Calculated properties

## gaseous ZnEt(NCO), name: ethyl(isocyanato)zinc
G0W0@ωB97X-D3(BJ)//ωB97X-D3(BJ) results
remark: not checked against measurements
binding energy of occupied level 2 (counted from the highest, with levels of like energy grouped): 10.6 eV
binding energy of occupied level 3 (counted from the highest, with levels of like energy grouped): 12.9 eV
binding energy of occupied level 4 (counted from the highest, with levels of like energy grouped): 13.3 eV
binding energy of occupied level 5 (counted from the highest, with levels of like energy grouped): 14.9 eV
binding energy of occupied level 6 (counted from the highest, with levels of like energy grouped): 15.1 eV
binding energy of occupied level 7 (counted from the highest, with levels of like energy grouped): 15.1 eV